Calculated properties

Task: estimate the r²SCAN+rVV10 result for CsGaCl4 (cesium tetrachlorogallate) [Pnma].
Answer: net magnetic moment μ 0.00 μB/atom

Q: What does r2SCAN give for NaNdS2 [R-3m] (remark: 4f moments left out)?
A: The net magnetic moment μ is 0.00 μB/atom.

Q: What does r²SCAN+rVV10 give for AlGeAsO6 [Pmn21]?
A: The net magnetic moment μ is 0.00 μB/atom.

Task: estimate the HSE06 result for Ba2CaSeO6 [Fm-3m].
Answer: net magnetic moment μ 0.00 μB/atom

Task: estimate the SCAN result for Cu10Al10Te3S17 [Pm].
Answer: net magnetic moment μ 0.00 μB/atom

Q: What does r2SCAN give for CaYAlGeO6 [Ibca]?
A: The net magnetic moment μ is 0.00 μB/atom.

Task: estimate the r2SCAN result for Rb3TlF4 [Pm-3m].
Answer: net magnetic moment μ 0.00 μB/atom

Task: estimate the r2SCAN result for Pb5Zr2Ti3O15 (PZT 40/60) [Pmm2].
Answer: net magnetic moment μ 0.00 μB/atom

Task: estimate the r2SCAN result for TmZrGe4 [Amm2] (remark: 4f moments left out).
Answer: net magnetic moment μ 0.00 μB/atom

Task: estimate the r²SCAN+rVV10 result for Cs4Na3CaSbTe3 [P21/m].
Answer: net magnetic moment μ 0.00 μB/atom

Q: What does r2SCAN give for V13S27 [P-1]?
A: The net magnetic moment μ is 0.47 μB/atom.

Task: estimate the r²SCAN+rVV10 result for Tl7RuP8O16F16 [C2/m].
Answer: net magnetic moment μ 0.02 μB/atom

Q: What does r2SCAN give for Hf3ZrC3N [Pm-3m]?
A: The net magnetic moment μ is 0.00 μB/atom.

Task: estimate the r2SCAN result for Ni2Pt2B [P63/mmc] (remark: the magnetic order is undecided).
Answer: net magnetic moment μ 0.07 μB/atom

Task: estimate the r2SCAN result for PdF2 [I4/m].
Answer: net magnetic moment μ 0.00 μB/atom

Task: estimate the HSE06 result for Mg23RuMo8O48 [R3].
Answer: net magnetic moment μ 0.00 μB/atom

Task: estimate the r2SCAN result for Sr2ScRhO6 [P21/c].
Answer: net magnetic moment μ 0.20 μB/atom

Task: estimate the r2SCAN result for EuBO3 [P21/c].
Answer: net magnetic moment μ 1.20 μB/atom

Q: What does r2SCAN give for RbBa2Pt8 [Cm]?
A: The net magnetic moment μ is 0.00 μB/atom.

Task: estimate the r2SCAN result for Mg3Se2I2 [R-3m].
Answer: net magnetic moment μ 0.00 μB/atom

Q: What does r2SCAN give for WAl6 [Cmcm]?
A: The net magnetic moment μ is 0.00 μB/atom.

Task: estimate the r²SCAN+rVV10 result for Cs12Mg11OsCl36 [P-31m].
Answer: net magnetic moment μ 0.00 μB/atom

Q: What does PBEsol give for TaNi2Ru [Cmcm]?
A: The net magnetic moment μ is 0.00 μB/atom.

Q: What does r2SCAN give for BeAlVO4 [Pnma]?
A: The net magnetic moment μ is 0.00 μB/atom.

Task: estimate the r²SCAN+rVV10 result for Ba2Sr2Sn3O10 [Cmce].
Answer: net magnetic moment μ 0.00 μB/atom

Task: estimate the r²SCAN+rVV10 result for Sb2SeBr4 [P1].
Answer: net magnetic moment μ 0.00 μB/atom

Task: estimate the HSE06 result for Rb2MgO2 [Ibam].
Answer: net magnetic moment μ 0.00 μB/atom

Q: What does PBEsol give for NaScSi2O6 [C2/c]?
A: The net magnetic moment μ is 0.00 μB/atom.

Task: estimate the r2SCAN result for Sc6V24C25 [P1].
Answer: net magnetic moment μ 0.00 μB/atom

Task: estimate the r²SCAN+rVV10 result for Cs3PbCl7 [P4/mbm].
Answer: net magnetic moment μ 0.00 μB/atom

Task: estimate the r²SCAN+rVV10 result for MgZn8As2Se6 [Imm2].
Answer: net magnetic moment μ 0.00 μB/atom

Q: What does r2SCAN give for LiBaSrIrO6 [P4/nmm] (remark: the magnetic order is undecided)?
A: The net magnetic moment μ is 0.00 μB/atom.